Simulation summary

Li2MoO4 in R-3 by HSE06 → computed VBM–CBM gap 5.95 eV